According to r²SCAN, Os2TaAl (Fm-3m) has a magnetic moment of 0.00 μB per atom.